Computed values

Calculations on the etch step (*O)SiF3 + HCl(g) → *OH + SiClF3(g) (HCl breaking the last Si-O back bond; once the site has reacted with 1 HF) on hydroxylated α-quartz SiO2(0001) with 9.7 geminal silanols per nm² (1.44 nm² cell) with r2SCAN+rVV10 (remark: not checked against measurements) yield an adsorption energy of the unreacted molecule (negative = exothermic) of -0.30 eV, a reaction energy ΔE = E(separated products) − E(separated reactants) of 0.34 eV, a ΔE_rxn (separated reactants → adsorbed products, before desorption) of -0.13 eV and a product desorption energy of 0.47 eV. Calculations on the reaction Rh(MeCp)(chd)* → Rh(chd)* + (MeCp)* on Rh(111) (chd: 1,3-cyclohexadiene) with r2SCAN+rVV10//rev-vdW-DF2 (remark: this method puts whole depositions too far uphill; the slab's lower magnetic state isn't used) yield a ΔE_rxn (species adsorbed separately) of -2.26 eV.